Relaxed structures from a DFT study of a neutral Te atom on Si's site in clean Si(001)-2×1, strained by −1.5% in its plane

They can include metastable forms and reference structures, such as a clean host or a free molecule. Learned potentials proposed many of the starting structures, and made any amorphous part.

A slab (H32Si223Te), relaxed in r2SCAN+rVV10 with the first 64 atoms held:
256
Lattice="15.1441 0 0 0 15.1441 0 0 0 32.5" pbc="T T F"
H 1.122 1.893 6
H 2.664 1.893 6
H 4.908 1.893 6
H 6.45 1.893 6
H 8.694 1.893 6
H 10.236 1.893 6
H 12.48 1.893 6
H 14.022 1.893 6
H 1.122 5.679 6
H 2.664 5.679 6
H 4.908 5.679 6
H 6.45 5.679 6
H 8.694 5.679 6
H 10.236 5.679 6
H 12.48 5.679 6
H 14.022 5.679 6
H 1.122 9.465 6
H 2.664 9.465 6
H 4.908 9.465 6
H 6.45 9.465 6
H 8.694 9.465 6
H 10.236 9.465 6
H 12.48 9.465 6
H 14.022 9.465 6
H 1.122 13.251 6
H 2.664 13.251 6
H 4.908 13.251 6
H 6.45 13.251 6
H 8.694 13.251 6
H 10.236 13.251 6
H 12.48 13.251 6
H 14.022 13.251 6
Si 0 1.893 6.98
Si 3.786 1.893 6.98
Si 7.572 1.893 6.98
Si 11.358 1.893 6.98
Si 0 5.679 6.98
Si 3.786 5.679 6.98
Si 7.572 5.679 6.98
Si 11.358 5.679 6.98
Si 0 9.465 6.98
Si 3.786 9.465 6.98
Si 7.572 9.465 6.98
Si 11.358 9.465 6.98
Si 0 13.251 6.98
Si 3.786 13.251 6.98
Si 7.572 13.251 6.98
Si 11.358 13.251 6.98
Si 0 0 8.354
Si 3.786 0 8.354
Si 7.572 0 8.354
Si 11.358 0 8.354
Si 0 3.786 8.354
Si 3.786 3.786 8.354
Si 7.572 3.786 8.354
Si 11.358 3.786 8.354
Si 0 7.572 8.354
Si 3.786 7.572 8.354
Si 7.572 7.572 8.354
Si 11.358 7.572 8.354
Si 0 11.358 8.354
Si 3.786 11.358 8.354
Si 7.572 11.358 8.354
Si 11.358 11.358 8.354
Si 1.893 0 9.723
Si 5.679 0 9.729
Si 9.465 0 9.722
Si 13.251 0.001 9.729
Si 1.893 3.786 9.723
Si 5.679 3.786 9.729
Si 9.465 3.786 9.723
Si 13.251 3.786 9.73
Si 1.893 7.572 9.723
Si 5.679 7.572 9.729
Si 9.465 7.572 9.722
Si 13.251 7.572 9.73
Si 1.893 11.358 9.723
Si 5.679 11.358 9.729
Si 9.465 11.358 9.722
Si 13.251 11.358 9.729
Si 1.893 1.893 11.094
Si 5.68 1.893 11.106
Si 9.466 1.893 11.093
Si 13.251 1.893 11.106
Si 1.893 5.679 11.094
Si 5.68 5.679 11.106
Si 9.465 5.679 11.093
Si 13.251 5.679 11.106
Si 1.893 9.465 11.093
Si 5.68 9.465 11.105
Si 9.465 9.465 11.092
Si 13.251 9.465 11.106
Si 1.893 13.251 11.094
Si 5.68 13.251 11.105
Si 9.465 13.251 11.092
Si 13.249 13.252 11.104
Si 0.007 1.892 12.475
Si 3.78 1.892 12.473
Si 7.581 1.892 12.474
Si 11.35 1.892 12.474
Si 0.007 5.679 12.474
Si 3.779 5.679 12.473
Si 7.581 5.679 12.473
Si 11.35 5.678 12.474
Si 0.007 9.466 12.474
Si 3.78 9.465 12.472
Si 7.581 9.466 12.473
Si 11.35 9.465 12.474
Si 0.004 13.251 12.471
Si 3.78 13.252 12.473
Si 7.581 13.251 12.473
Si 11.349 13.251 12.473
Si 3.775 0 13.849
Si 7.584 -0.001 13.849
Si 11.342 -0.001 13.849
Si 0.014 3.786 13.849
Si 3.778 3.786 13.847
Si 7.591 3.785 13.847
Si 11.35 3.785 13.848
Si 0.008 7.572 13.847
Si 3.772 7.573 13.846
Si 7.582 7.572 13.847
Si 11.342 7.572 13.848
Si 0.009 11.36 13.847
Si 3.777 11.359 13.845
Si 7.589 11.359 13.847
Si 11.347 11.359 13.848
Si 0.008 15.142 13.847
Si 5.68 -0.001 15.201
Si 1.898 3.785 15.244
Si 5.686 3.784 15.195
Si 9.471 3.783 15.249
Si 13.253 3.784 15.2
Si 1.89 7.573 15.244
Si 5.677 7.575 15.196
Si 9.461 7.573 15.248
Si 13.246 7.572 15.197
Si 1.894 11.364 15.239
Si 5.684 11.362 15.195
Si 9.468 11.36 15.249
Si 13.249 11.356 15.201
Si 1.891 15.141 15.243
Si 13.247 15.14 15.197
Si 9.462 -0.001 15.251
Si 1.894 1.889 16.625
Si 5.688 1.894 16.565
Si 9.47 1.892 16.636
Si 13.253 1.888 16.562
Si 1.894 5.679 16.627
Si 5.683 5.679 16.556
Si 9.47 5.678 16.631
Si 13.25 5.68 16.561
Si 1.88 9.473 16.619
Si 5.678 9.47 16.558
Si 9.463 9.467 16.633
Si 13.24 9.461 16.566
Si 5.684 13.25 16.566
Si 13.249 13.249 16.565
Si 1.9 13.251 16.631
Si 9.466 13.251 16.638
Si 3.809 9.491 17.948
Si 3.824 1.883 17.961
Si 7.543 1.891 17.98
Si 11.4 1.88 17.975
Si 15.113 1.884 17.966
Si 3.827 5.681 17.963
Si 7.539 5.676 17.967
Si 11.394 5.68 17.975
Si 15.109 5.675 17.966
Si 7.534 9.477 17.97
Si 11.384 9.46 17.983
Si 15.101 9.465 17.966
Si 15.113 13.245 17.964
Si 3.828 13.259 17.975
Si 7.538 13.252 17.979
Si 11.394 13.251 17.979
Si 3.817 3.778 19.326
Si 11.415 3.781 19.336
Si 15.076 3.78 19.336
Si 3.829 7.596 19.307
Si 7.532 7.574 19.33
Si 15.092 7.57 19.335
Si 3.818 11.366 19.347
Si 15.068 11.356 19.343
Si 15.124 15.134 19.338
Si 3.88 0.005 19.356
Si 7.55 -0.001 19.357
Si 7.516 3.792 19.353
Si 11.412 7.565 19.368
Si 7.499 11.36 19.361
Si 11.39 11.355 19.352
Si 11.435 15.137 19.363
Si 9.471 3.747 20.613
Si 1.877 3.772 20.602
Si 1.899 7.574 20.592
Si 9.453 7.584 20.642
Si 1.866 11.358 20.61
Si 9.445 11.37 20.628
Si 1.929 15.137 20.607
Si 9.492 15.136 20.638
Si 5.725 0.015 20.845
Si 5.651 3.747 20.806
Si 13.242 3.772 20.822
Si 5.678 7.636 20.769
Si 13.269 7.561 20.832
Si 5.648 11.38 20.834
Si 13.227 11.356 20.825
Si 13.299 15.125 20.821
Si 9.624 5.647 21.916
Si 1.874 5.676 21.93
Si 1.885 9.459 21.949
Si 1.921 1.885 21.956
Si 9.517 1.881 21.986
Si 9.462 9.478 21.984
Si 1.902 13.248 21.965
Si 9.472 13.25 21.992
Si 5.445 5.718 22.065
Si 13.292 1.874 22.221
Si 13.263 5.66 22.234
Si 5.654 9.48 22.24
Si 13.257 9.461 22.231
Si 13.265 13.239 22.243
Si 5.718 1.897 22.286
Si 5.689 13.268 22.26
Si 3.705 1.783 23.514
Si 11.318 1.765 23.476
Si 0.127 1.997 23.496
Si 7.742 1.976 23.522
Si 0.106 5.555 23.498
Si 11.296 5.727 23.545
Si 3.623 5.811 23.52
Si 3.665 9.357 23.502
Si 11.271 9.382 23.508
Si 0.098 9.571 23.509
Si 7.639 9.687 23.503
Si 0.109 13.135 23.511
Si 7.679 13.155 23.529
Si 3.693 13.374 23.517
Si 11.282 13.35 23.515
Te 7.623 5.614 23.589
Si 0.986 7.566 24.243
Si 8.775 7.855 24.223
Si 8.619 15.125 24.234
Si 2.798 3.778 24.256
Si 2.801 11.37 24.251
Si 10.372 11.373 24.254
Si 0.998 15.138 24.254
Si 10.539 3.72 24.389
Si 3.209 0.007 25.012
Si 10.819 -0.001 24.98
Si 0.585 3.778 25.001
Si 3.195 7.591 25.024
Si 10.906 7.573 25.03
Si 0.591 11.352 25.002
Si 8.166 11.399 25.039
Si 8.351 3.556 25.229

A slab (H32Si223Te), relaxed in r2SCAN+rVV10 with the first 64 atoms held:
256
Lattice="15.1441 0 0 0 15.1441 0 0 0 32.5" pbc="T T F"
H 1.122 1.893 6
H 2.664 1.893 6
H 4.908 1.893 6
H 6.45 1.893 6
H 8.694 1.893 6
H 10.236 1.893 6
H 12.48 1.893 6
H 14.022 1.893 6
H 1.122 5.679 6
H 2.664 5.679 6
H 4.908 5.679 6
H 6.45 5.679 6
H 8.694 5.679 6
H 10.236 5.679 6
H 12.48 5.679 6
H 14.022 5.679 6
H 1.122 9.465 6
H 2.664 9.465 6
H 4.908 9.465 6
H 6.45 9.465 6
H 8.694 9.465 6
H 10.236 9.465 6
H 12.48 9.465 6
H 14.022 9.465 6
H 1.122 13.251 6
H 2.664 13.251 6
H 4.908 13.251 6
H 6.45 13.251 6
H 8.694 13.251 6
H 10.236 13.251 6
H 12.48 13.251 6
H 14.022 13.251 6
Si 0 1.893 6.98
Si 3.786 1.893 6.98
Si 7.572 1.893 6.98
Si 11.358 1.893 6.98
Si 0 5.679 6.98
Si 3.786 5.679 6.98
Si 7.572 5.679 6.98
Si 11.358 5.679 6.98
Si 0 9.465 6.98
Si 3.786 9.465 6.98
Si 7.572 9.465 6.98
Si 11.358 9.465 6.98
Si 0 13.251 6.98
Si 3.786 13.251 6.98
Si 7.572 13.251 6.98
Si 11.358 13.251 6.98
Si 0 0 8.354
Si 3.786 0 8.354
Si 7.572 0 8.354
Si 11.358 0 8.354
Si 0 3.786 8.354
Si 3.786 3.786 8.354
Si 7.572 3.786 8.354
Si 11.358 3.786 8.354
Si 0 7.572 8.354
Si 3.786 7.572 8.354
Si 7.572 7.572 8.354
Si 11.358 7.572 8.354
Si 0 11.358 8.354
Si 3.786 11.358 8.354
Si 7.572 11.358 8.354
Si 11.358 11.358 8.354
Si 1.893 0 9.723
Si 5.679 0 9.729
Si 9.465 0 9.722
Si 13.251 0 9.729
Si 1.893 3.786 9.723
Si 5.679 3.786 9.73
Si 9.465 3.786 9.723
Si 13.251 3.786 9.73
Si 1.893 7.572 9.723
Si 5.679 7.572 9.73
Si 9.465 7.572 9.722
Si 13.251 7.572 9.73
Si 1.893 11.358 9.722
Si 5.679 11.358 9.729
Si 9.465 11.358 9.722
Si 13.251 11.358 9.729
Si 1.893 1.893 11.093
Si 5.68 1.893 11.106
Si 9.466 1.893 11.093
Si 13.251 1.893 11.106
Si 1.893 5.679 11.093
Si 5.679 5.679 11.106
Si 9.465 5.679 11.092
Si 13.251 5.679 11.106
Si 1.893 9.466 11.093
Si 5.679 9.465 11.106
Si 9.465 9.465 11.093
Si 13.251 9.465 11.107
Si 1.893 13.251 11.093
Si 5.679 13.251 11.106
Si 9.465 13.251 11.092
Si 13.249 13.252 11.105
Si 0.007 1.892 12.474
Si 3.779 1.892 12.473
Si 7.581 1.892 12.473
Si 11.35 1.892 12.474
Si 0.007 5.679 12.473
Si 3.778 5.679 12.473
Si 7.58 5.679 12.473
Si 11.35 5.679 12.474
Si 0.008 9.466 12.474
Si 3.779 9.466 12.473
Si 7.58 9.466 12.473
Si 11.35 9.466 12.474
Si 0.005 13.25 12.471
Si 3.779 13.252 12.473
Si 7.58 13.251 12.473
Si 11.349 13.251 12.473
Si 3.773 0 13.849
Si 7.583 -0.001 13.848
Si 11.342 -0.001 13.849
Si 0.015 3.786 13.848
Si 3.776 3.785 13.846
Si 7.59 3.785 13.847
Si 11.35 3.785 13.847
Si 0.009 7.573 13.847
Si 3.77 7.573 13.846
Si 7.582 7.572 13.847
Si 11.342 7.573 13.848
Si 0.011 11.36 13.849
Si 3.775 11.359 13.847
Si 7.588 11.359 13.848
Si 11.347 11.359 13.848
Si 0.01 15.141 13.846
Si 1.897 3.785 15.246
Si 5.684 3.783 15.193
Si 9.47 3.783 15.247
Si 13.254 3.785 15.198
Si 1.889 7.573 15.246
Si 5.675 7.575 15.194
Si 9.461 7.574 15.248
Si 13.247 7.573 15.196
Si 1.894 11.364 15.244
Si 5.683 11.362 15.195
Si 9.468 11.361 15.25
Si 13.25 11.358 15.201
Si 1.89 15.14 15.245
Si 5.679 15.142 15.199
Si 9.462 15.142 15.25
Si 13.249 15.14 15.196
Si 1.893 1.889 16.627
Si 5.685 1.893 16.561
Si 9.47 1.891 16.634
Si 13.256 1.888 16.559
Si 1.891 5.679 16.63
Si 5.678 5.678 16.553
Si 9.469 5.678 16.63
Si 13.251 5.681 16.56
Si 1.881 9.471 16.624
Si 5.675 9.469 16.557
Si 9.463 9.467 16.633
Si 13.243 9.463 16.564
Si 5.682 13.25 16.566
Si 1.898 13.252 16.635
Si 9.466 13.251 16.638
Si 13.251 13.251 16.566
Si 3.824 1.881 17.961
Si 7.541 1.888 17.975
Si 11.402 1.88 17.969
Si 15.112 1.887 17.969
Si 3.825 5.68 17.964
Si 7.535 5.676 17.961
Si 11.396 5.681 17.973
Si 15.107 5.676 17.97
Si 3.812 9.486 17.955
Si 7.531 9.477 17.968
Si 11.387 9.462 17.979
Si 15.1 9.467 17.97
Si 15.112 13.249 17.97
Si 3.828 13.256 17.978
Si 7.537 13.251 17.979
Si 11.395 13.253 17.978
Si 3.812 3.777 19.326
Si 7.508 3.79 19.344
Si 11.417 3.779 19.331
Si 15.073 3.781 19.342
Si 3.827 7.59 19.316
Si 7.526 7.573 19.324
Si 15.089 7.571 19.339
Si 11.394 11.357 19.349
Si 15.07 11.358 19.347
Si 15.119 15.14 19.344
Si 3.875 0.004 19.357
Si 7.547 -0.002 19.355
Si 11.42 7.568 19.361
Si 3.82 11.363 19.352
Si 7.498 11.359 19.359
Si 11.436 15.142 19.361
Si 9.491 0.003 20.63
Si 9.466 3.745 20.594
Si 1.874 3.775 20.607
Si 1.895 7.578 20.599
Si 9.454 7.589 20.62
Si 1.869 11.36 20.616
Si 9.446 11.366 20.62
Si 1.926 15.141 20.611
Si 5.722 0.011 20.843
Si 5.649 3.739 20.805
Si 13.237 3.774 20.829
Si 5.68 7.631 20.777
Si 13.267 7.563 20.839
Si 5.652 11.373 20.84
Si 13.228 11.359 20.828
Si 13.292 15.137 20.829
Si 1.867 5.68 21.935
Si 9.63 5.656 21.882
Si 1.913 1.888 21.962
Si 9.512 1.889 21.983
Si 1.884 9.461 21.957
Si 9.462 9.474 21.978
Si 1.904 13.252 21.967
Si 9.477 13.252 21.976
Si 5.446 5.704 22.076
Si 13.271 1.882 22.24
Si 13.251 5.663 22.245
Si 13.258 9.465 22.236
Si 13.265 13.246 22.244
Si 5.714 1.892 22.285
Si 5.655 9.475 22.251
Si 5.689 13.264 22.259
Si 3.702 1.778 23.517
Si 11.287 1.812 23.497
Si 0.117 1.998 23.502
Si 7.733 2.003 23.529
Si 0.1 5.561 23.503
Si 11.269 5.709 23.54
Si 3.617 5.809 23.526
Si 3.664 9.353 23.509
Si 11.267 9.375 23.505
Si 0.097 9.574 23.512
Si 7.653 9.661 23.499
Si 0.111 13.14 23.511
Si 7.687 13.163 23.517
Si 3.694 13.369 23.518
Si 11.279 13.358 23.512
Te 7.641 5.593 23.562
Si 2.792 3.771 24.25
Si 8.62 15.142 24.243
Si 0.976 7.57 24.254
Si 8.739 7.814 24.325
Si 2.806 11.367 24.256
Si 10.382 11.374 24.264
Si 0.998 15.141 24.255
Si 10.619 3.74 24.601
Si 3.208 0.002 25.013
Si 10.822 0.012 24.973
Si 0.584 3.781 24.999
Si 3.188 7.589 25.03
Si 10.921 7.556 25.019
Si 0.593 11.357 25
Si 8.168 11.397 25.02
Si 8.31 3.594 25.243

A slab (H32Si223Te), relaxed in r2SCAN+rVV10 with the first 64 atoms held:
256
Lattice="15.1441 0 0 0 15.1441 0 0 0 32.5" pbc="T T F"
H 1.122 1.893 6
H 2.664 1.893 6
H 4.908 1.893 6
H 6.45 1.893 6
H 8.694 1.893 6
H 10.236 1.893 6
H 12.48 1.893 6
H 14.022 1.893 6
H 1.122 5.679 6
H 2.664 5.679 6
H 4.908 5.679 6
H 6.45 5.679 6
H 8.694 5.679 6
H 10.236 5.679 6
H 12.48 5.679 6
H 14.022 5.679 6
H 1.122 9.465 6
H 2.664 9.465 6
H 4.908 9.465 6
H 6.45 9.465 6
H 8.694 9.465 6
H 10.236 9.465 6
H 12.48 9.465 6
H 14.022 9.465 6
H 1.122 13.251 6
H 2.664 13.251 6
H 4.908 13.251 6
H 6.45 13.251 6
H 8.694 13.251 6
H 10.236 13.251 6
H 12.48 13.251 6
H 14.022 13.251 6
Si 0 1.893 6.98
Si 3.786 1.893 6.98
Si 7.572 1.893 6.98
Si 11.358 1.893 6.98
Si 0 5.679 6.98
Si 3.786 5.679 6.98
Si 7.572 5.679 6.98
Si 11.358 5.679 6.98
Si 0 9.465 6.98
Si 3.786 9.465 6.98
Si 7.572 9.465 6.98
Si 11.358 9.465 6.98
Si 0 13.251 6.98
Si 3.786 13.251 6.98
Si 7.572 13.251 6.98
Si 11.358 13.251 6.98
Si 0 0 8.354
Si 3.786 0 8.354
Si 7.572 0 8.354
Si 11.358 0 8.354
Si 0 3.786 8.354
Si 3.786 3.786 8.354
Si 7.572 3.786 8.354
Si 11.358 3.786 8.354
Si 0 7.572 8.354
Si 3.786 7.572 8.354
Si 7.572 7.572 8.354
Si 11.358 7.572 8.354
Si 0 11.358 8.354
Si 3.786 11.358 8.354
Si 7.572 11.358 8.354
Si 11.358 11.358 8.354
Si 1.893 0 9.722
Si 5.679 0 9.729
Si 9.465 0 9.723
Si 13.251 0 9.729
Si 1.893 3.786 9.723
Si 5.679 3.786 9.729
Si 9.465 3.786 9.722
Si 13.251 3.786 9.73
Si 1.893 7.572 9.722
Si 5.679 7.572 9.729
Si 9.465 7.572 9.723
Si 13.251 7.572 9.73
Si 1.893 11.358 9.723
Si 5.679 11.358 9.729
Si 9.465 11.358 9.722
Si 13.251 11.358 9.729
Si 1.892 1.892 11.093
Si 5.679 1.893 11.106
Si 9.466 1.893 11.093
Si 13.251 1.893 11.107
Si 1.892 5.679 11.093
Si 5.679 5.679 11.106
Si 9.466 5.679 11.093
Si 13.251 5.679 11.106
Si 1.892 9.465 11.093
Si 5.679 9.465 11.106
Si 9.466 9.466 11.093
Si 13.251 9.465 11.107
Si 1.893 13.251 11.093
Si 5.679 13.251 11.106
Si 9.465 13.251 11.093
Si 13.251 13.251 11.105
Si 0.008 1.892 12.474
Si 3.778 1.891 12.473
Si 7.58 1.891 12.473
Si 11.35 1.893 12.474
Si 0.008 5.679 12.474
Si 3.778 5.679 12.473
Si 7.58 5.679 12.473
Si 11.351 5.679 12.474
Si 0.008 9.465 12.474
Si 3.778 9.467 12.473
Si 7.58 9.467 12.473
Si 11.351 9.466 12.474
Si 0.007 13.252 12.472
Si 3.779 13.251 12.473
Si 7.579 13.251 12.473
Si 11.351 13.251 12.472
Si 0.012 -0.001 13.848
Si 3.775 -0.001 13.848
Si 7.587 -0.001 13.848
Si 0.009 3.785 13.847
Si 3.768 3.785 13.846
Si 7.584 3.785 13.846
Si 11.344 3.786 13.849
Si 0.014 7.572 13.849
Si 3.774 7.573 13.846
Si 7.59 7.573 13.846
Si 11.35 7.573 13.847
Si 0.011 11.36 13.847
Si 3.772 11.359 13.848
Si 7.583 11.359 13.848
Si 11.346 11.359 13.849
Si 11.348 15.143 13.847
Si 1.889 3.784 15.247
Si 5.675 3.781 15.192
Si 9.462 3.784 15.248
Si 13.249 3.785 15.199
Si 1.897 7.574 15.248
Si 5.683 7.577 15.192
Si 9.47 7.574 15.247
Si 13.254 7.574 15.199
Si 1.89 11.362 15.247
Si 5.677 11.362 15.198
Si 9.464 11.363 15.246
Si 13.252 11.361 15.198
Si 1.894 15.139 15.246
Si 5.681 15.141 15.198
Si 9.468 15.14 15.247
Si 13.251 15.142 15.198
Si 5.679 5.679 16.549
Si 1.881 1.889 16.628
Si 5.676 1.892 16.56
Si 9.47 1.889 16.631
Si 13.244 1.89 16.561
Si 1.885 5.679 16.63
Si 9.473 5.679 16.63
Si 13.251 5.679 16.561
Si 1.889 9.469 16.631
Si 5.682 9.466 16.56
Si 9.478 9.469 16.628
Si 13.258 9.468 16.561
Si 1.893 13.251 16.637
Si 5.679 13.251 16.568
Si 9.465 13.251 16.637
Si 13.251 13.251 16.566
Si 3.814 1.873 17.961
Si 7.536 1.872 17.964
Si 11.392 1.892 17.978
Si 15.098 1.882 17.971
Si 3.825 5.678 17.956
Si 7.533 5.68 17.956
Si 11.397 5.676 17.975
Si 15.105 5.682 17.975
Si 3.822 9.486 17.964
Si 7.544 9.485 17.961
Si 11.404 9.476 17.971
Si 15.111 9.466 17.978
Si 3.822 13.25 17.977
Si 7.536 13.252 17.977
Si 11.394 13.251 17.975
Si 15.108 13.251 17.975
Si 11.393 -0.001 19.349
Si 3.804 3.78 19.322
Si 7.57 3.781 19.32
Si 15.082 3.781 19.332
Si 3.788 7.577 19.32
Si 7.554 7.578 19.322
Si 11.42 7.577 19.332
Si 15.11 11.36 19.35
Si 11.425 3.785 19.356
Si 15.078 7.573 19.356
Si 3.857 11.362 19.362
Si 7.543 11.361 19.356
Si 11.432 11.363 19.357
Si 3.815 15.141 19.356
Si 7.501 15.14 19.362
Si 15.07 15.14 19.357
Si 1.874 3.767 20.61
Si 9.483 3.769 20.637
Si 1.875 7.589 20.637
Si 9.484 7.591 20.61
Si 1.91 11.362 20.624
Si 9.488 11.364 20.628
Si 1.87 15.138 20.628
Si 9.448 15.141 20.623
Si 5.693 3.599 20.717
Si 5.665 7.759 20.716
Si 13.268 3.783 20.838
Si 13.234 7.575 20.838
Si 5.709 11.37 20.837
Si 13.279 11.364 20.834
Si 5.649 15.132 20.837
Si 13.223 15.139 20.834
Si 1.834 5.665 21.929
Si 9.524 5.693 21.929
Si 1.874 1.89 21.968
Si 9.465 1.879 21.983
Si 1.894 9.479 21.983
Si 9.484 9.468 21.968
Si 1.894 13.249 21.977
Si 9.465 13.254 21.977
Si 13.248 1.886 22.242
Si 13.251 5.679 22.244
Si 13.255 9.472 22.242
Si 5.668 1.855 22.297
Te 5.679 5.679 22.334
Si 5.689 9.503 22.297
Si 5.679 13.251 22.266
Si 13.251 13.251 22.251
Si 0.091 1.775 23.505
Si 7.686 1.78 23.525
Si 3.647 1.998 23.511
Si 11.264 1.986 23.511
Si 11.272 5.581 23.518
Si 0.086 5.776 23.518
Si 0.094 9.372 23.511
Si 7.711 9.36 23.511
Si 3.672 9.578 23.525
Si 11.267 9.583 23.505
Si 3.685 13.128 23.519
Si 11.259 13.146 23.512
Si 0.099 13.356 23.512
Si 7.674 13.375 23.518
Si 3.392 5.507 23.662
Si 7.966 5.851 23.662
Si 8.6 3.739 24.342
Si 0.933 3.771 24.306
Si 2.758 7.619 24.342
Si 10.426 7.587 24.306
Si 0.98 11.362 24.27
Si 8.562 11.377 24.253
Si 2.796 15.126 24.254
Si 10.379 15.14 24.27
Si 8.165 -0.001 25.021
Si 10.823 3.776 25.001
Si 0.535 7.582 25.001
Si 3.193 11.359 25.021
Si 10.769 11.362 24.991
Si 0.589 15.141 24.992
Si 3.145 3.691 25.124
Si 8.214 7.667 25.124
